Calculated properties

- K4Au8Ga in C2/m: r²SCAN calculated density 9.15 g/cm^3, energy above the convex hull of competing phases -28 meV atom⁻¹, cohesion energy 2.97 eV per atom, electronic density of states at the Fermi level N(EF) 0.23 per eV per atom
- Ca2MgAsN in P21/m: HSE calculated Eg^dir 1.78 eV, bandgap calculated with spin–orbit coupling (SOC) 1.77 eV
- Na3VO4 in Pmn21: r²SCAN calculated density 2.60 g/cm^3, energy above the convex hull of competing phases -82 meV atom⁻¹, cohesion energy 4.75 eV per atom; vs experimental value: Na3VO4 (cubic): density 2.722 g/cm³
- Na2GeO3 in Cmc21: r²SCAN calculated density 3.37 g/cm^3, energy above the convex hull of competing phases -57 meV atom⁻¹, cohesion energy 4.36 eV per atom; vs experimental value: density 3.31 g/cm³ (295 K)
- Mg2BN2Br in C2/c: HSE formation energy -1.15 eV per atom
- TiMoB(010) slab in Cmcm: r2SCAN+rVV10 specific surface energy 3.05 J/m^2
- Ruddlesden-Popper Ba2PbO4 in I4/mmm: r²SCAN self-trapped hole level depth 1.37 eV, STH binding energy 0.316 eV
- Zn5TeS4 in I-4m2: DD-r2SCANH with spin-orbit coupling minimum direct energy gap less the fundamental gap with the dielectric-dependent hybrid DD-r²SCANH 0.00 eV
- Pb7ZnGa16Te16Se16 in P1: GGA-PBEsol K0 29 GPa
- SrZrGeO5 in C2/c: r²SCAN self-trapped hole level depth 2.42 eV, STH binding energy 0.945 eV
- Ba3SrTa2O9 in P63/m: r²SCAN K0 92 GPa
- Nd2NCl2F in Ibam, H_i: the study of a defect in HSE06 (with r2SCAN's lattice and size correction) (remark: 4f levels left out) defect acceptor charge transition level (CTL) relative to EV from the HSE06 hybrid functional 2.93 eV, HSE06-calculated depth ΔE of the deepest defect level from the closer of Ec and Ev 0.97 eV, Hi donor depth below the CBM, calculated with the HSE06 hybrid functional 0.97 eV, formation energy of interstitial H⁺ at the valence band maximum (HSE06, relative to H2 gas) -1.32 eV
- tetragonal Fe2B in I4/mcm, (312) surface: r²SCAN specific surface energy 2.73 J/m^2
- Fe4CoAl5 in P4/mmm, without spin polarization: r²SCAN formation energy -0.17 eV per atom
- Y2Ag2InSn in P3m1, Va_Sn (q = 0): r2SCAN+rVV10 total magnetic moment change ΔM upon vacancy formation 0.00 μB
- Y3ThSb4 in Cmmm: r2SCAN+rVV10 modulus of elasticity in shear 42 GPa, E 105 GPa